DFT results

wurtzite-type Al0.67Sc0.33N with indium substituted on 8.33% of the cation sites (stress-free, one quasi-random Al28Sc16In4N48 cell) was studied in r2SCAN+rVV10 (remark: not checked against measurements), where its lattice constant a equals 3.293 Å and its c-axis lattice parameter equals 5.071 Å.
Within LDA, Ca-substituted polar orthorhombic Hf0.5Zr0.5O2 with Ca on 3.12% of cation sites and 1.56% of the O sites vacant to compensate it ((111) film at +2% biaxial strain, one quasi-random Zr16Hf15CaO63 cell) (remark: not checked against measurements) is found to have a lattice constant a of 5.238 Å, a lattice constant b of 5.046 Å and a c-axis lattice parameter of 5.063 Å.
Within r2SCAN+rVV10, SrHfO3 perovskite with 2 Nb on Hf sites and 1 strontium vacancy per 8 f.u. (lowest arrangement found, stress-free, space group P1, pseudocubic axes a ≤ b ≤ c) (remark: not checked against measurements) is found to have an a of 4.039 Å, a lattice parameter b of 4.047 Å, a c-axis lattice constant of 4.058 Å, a cell volume divided by the number of formula units of 66.32 Å3, a mean bridging-anion bond angle between neighbouring octahedra of 160.9 deg and a max(abs(α − 90°), abs(β − 90°), abs(γ − 90°)) of 0.2 deg.
the perovskite phase of LaAlO3 ((001) film at -1% biaxial strain, space group I4/mcm, pseudocubic axes a ≤ b) was studied in r2SCAN+rVV10 (remark: not checked against measurements), where its a equals 3.743 Å, its lattice parameter b equals 3.743 Å, its c-axis lattice constant equals 3.818 Å, its cell volume divided by the number of formula units equals 53.49 Å3 and its mean bridging-anion bond angle between neighbouring octahedra equals 172.4 deg.